First-principles data

formula	theory	d(Ti-O) to the leaving ligand in the reactant [Å]	summed Wiberg-Mayer bond order to the departing ligand	relaxed force constant of the bond that breaks [N/m]	total Bader charge of the departing ligand in the reactant complex [e]	ΔE_elec for dissociation into unrelaxed fragments [kJ/mol]
the gas-phase reaction TiCl4(OMe2) → TiCl4 + Me2O	PBE0-D3(BJ)	2.309	0.22	38	0.04	88
gas-phase reaction Ti(OMe)3(OiPr) → Ti(OMe)2(OiPr) + OMe	PBE0-D3(BJ)	1.795	0.95	335	-0.59	444
gas-phase reaction Ti(OMe)4(OMe2) → Ti(OMe)4 + Me2O	PBE0-D3(BJ)	2.376	0.15	31	0.03	65